Simulation summary

Q: What does r²SCAN+rVV10 give for InGeTe3 (R-3)?
A: The formation energy is -0.27 eV per atom.

Task: estimate the r²SCAN+rVV10 result for the potassium silver hafnium telluride K2Ag2HfTe4 (C222).
Answer: formation energy -0.83 eV per atom